Computed values

amorphous InGaZnO4, O atom (bonded to 1 In, 1 Ga and 1 Zn; 2.97 Å from the defect) at an O vacancy holding one H (charge +1; as H on metal; the missing O was bonded to 3 In and 1 Zn; nearest metals Zn at 2.1 Å, In at 2.1 Å, In at 2.6 Å, In at 2.8 Å and Ga at 3.0 Å); HSE06 on r2SCAN geometries (remark: such values missed their lab check; a learned potential made the glass; the structure isn't a minimum in HSE06); nuclear quadrupole coupling constant C_Q of ¹⁷O 5.39 MHz